Computed values

[r2SCAN meta-GGA] Al2C2NbZr3 (P3m1, No. 156), (11-20) surface, thickness t = 6.5 Å: E_surf = 2.12 J/m^2
[DFT (PBEsol)] C2TeY4, (11-20) slab, ca. 7 Å thick, in the ordered crystal's own setting, outermost Te sites occupied by Se: calculated band gap = 0.00 eV
[AM05] NiRuY2 (P4/mmm, No. 123), Lu replacing Y (Lu_Y), 1/16 substitution (remark: doubtful: it includes the strain energy of another functional's geometry): substitution energy E_sub = -0.26 eV
[HSE06 hybrid DFT] TiRuRhAl (F-43m), (110) surface, 6.4 Å film: electron work function = 4.35 eV
[r²SCAN+SOC] AgInSrZn2 (C2, No. 5), Pd replacing Ag (Pd_Ag), 1/5 substitution: electronic DOS in a window of about ±0.4 eV centered on the Fermi energy = 0.482 states/eV per atom
[HSE06 hybrid DFT] Be2P2Ra (I4/mmm, No. 139), (100) surface, thickness t = 9.4 Å: avg. NN distance rNN = 2.382 Å, height difference between the highest and lowest nuclei in the film = 7.674 Å, shortest interatomic contact = 2.109 Å
[DFT-LDA] CuGa3La (I4mm, No. 107): electronic DOS in a window of about ±0.2 eV centered on the Fermi energy = 0.288 states/eV per atom
[r²SCAN+rVV10] InNi2Te (Pbcm, No. 57): electronic DOS in a window of about ±0.4 eV centered on the Fermi energy = 0.560 states/eV per atom
[r2SCAN meta-GGA] Ba2FO3Y (P4/nmm, No. 129): calculated largest eigenvalue gap in the neighborhood of the Fermi level = 3.874 eV, calculated gap between the highest occupied and lowest unoccupied levels = 3.874 eV
[DFT (PBEsol)] In3Sc12Sn (P4/mmm, No. 123), Pb replacing In (Pb_In) (site 1 of 2), 1/6 substitution (remark: doubtful: the average over energy may be far from the value at the Fermi level itself, and can even change the other way): electronic DOS in a window of about ±0.4 eV centered on the Fermi energy = 1.491 states/eV per atom
[r2SCAN meta-GGA] GeO2, (001) slab, thickness ≈ 10 Å, S substituted for the outermost O: conduction band minimum below the vacuum level = 4.82 eV
[DFT (PBEsol)] ordered AgFeRh4Al1.5Ga0.5 (I4/mmm, No. 139): density = 9.863 g/cm^3, avg. NN distance rNN = 2.584 Å, a-axis length = 5.953 Å, cell length c = 12.37 Å, mean nearest-neighbour (NN) distance of aluminum for a coordination number of 8 = 2.631 Å, mean nearest-neighbour (NN) distance of gallium for a coordination number of 8 = 2.557 Å
[BEEF-vdW] ordered Sr0.5Ca0.5Ag, (110) slab, with a thickness of about 11 Å: electronic DOS in a window of about ±0.2 eV centered on the Fermi energy = 0.755 states/eV per atom
[DFT (PBEsol)] Ti3GaAl2 (C2/m), (100) surface, 16.9 Å film: electronic DOS in a window of about ±0.2 eV centered on the Fermi energy = 1.022 states/eV per atom
[TASK] Hg2MgTe3 (Imm2, No. 44), (010) surface, thickness t = 13.8 Å: conduction band minimum below the vacuum level = 4.00 eV
[r2SCAN meta-GGA] B6MgSc2 (P6/mmm, No. 191), (10-10) surface, thickness t = 18.6 Å: electronic DOS in a window of about ±0.2 eV centered on the Fermi energy = 0.202 states/eV per atom